Computed values

cubic SrCl2, biaxial ε_∥ = -1%, (001) plane
functional: DFT (PBE)
conduction-band effective mass: 0.39 mₑ

Al3SbAs2 (space group P3m1)
functional: PW91
conduction-band effective mass: 0.11 mₑ

MgTa2O6 (space group P-421m)
functional: DFT-LDA
conduction-band effective mass: 1.20 mₑ

cubic CaTiO3
functional: DFT (PBEsol)
conduction-band effective mass: 0.53 mₑ

Zr3PtS8 (space group R-3m), biaxial ε_∥ = -2%, (11-20) plane
functional: GFN1-xTB (tight binding)
remark: doubtful
conduction-band effective mass: 0.80 mₑ

ZrTi3O8 (space group C222), biaxial ε_∥ = +1.2%, (100) plane
functional: GFN1-xTB (tight binding)
remark: doubtful
conduction-band effective mass: 1.30 mₑ

In2O3 (space group C2/m)
functional: r2SCAN meta-GGA
conduction-band effective mass: 0.19 mₑ
experiment: In2O3 (Ia-3): electron mass 0.3 m_e (crystalline)

Sc2GaAlO6 (space group Cm)
functional: DFT-LDA
conduction-band effective mass: 0.60 mₑ

NaLaHf2O6 (space group Amm2), 4 GPa
functional: DFT (PBEsol)
conduction-band effective mass: 0.72 mₑ

MgZnO2 (space group R-3m), biaxial ε_∥ = +2%, (0001) plane
functional: revPBE+D3(BJ)
conduction-band effective mass: 0.28 mₑ

Lu2TaNbO8 (space group Immm)
functional: DFT (PBEsol)
remark: doubtful
conduction-band effective mass: 0.94 mₑ

SnSiC2 (space group P63mc), +1.5% uniaxial strain parallel to [11-20]
functional: DFT-LDA
conduction-band effective mass: 0.36 mₑ

NaKTa2O6 (space group R3), at 2 GPa
functional: AM05
conduction-band effective mass: 0.41 mₑ

TaNbO5 (space group Pm)
functional: DFT (PBE)
remark: doubtful
conduction-band effective mass: 0.55 mₑ

SnPb3O4 (space group I4mm), biaxial ε_∥ = +2.4%, (001) plane
functional: rev-vdW-DF2
conduction-band effective mass: 0.31 mₑ

GaAl2P2N (space group Imm2)
functional: DFT (PBEsol)
conduction-band effective mass: 0.22 mₑ